First-principles data

## BiCa3Ba3Sb2H3 (space group R32)
AM05 results
atomic volume: 28.0 Å3/atom

## ScIrGa5 (space group P4/mmm)
DFT (r2SCAN) results
remark: without LO-TO splitting
maximum zone-center phonon frequency (no LO-TO splitting): 258 1/cm

## Cd2Ir (space group Fm-3m)
DFT (LDA) results
atomic volume: 20.1 Å3/atom

## LiAgNaSb (space group P6_3mc)
DFT (r2SCAN) results
ω_max(Γ) of the simulation cell: 328.7 1/cm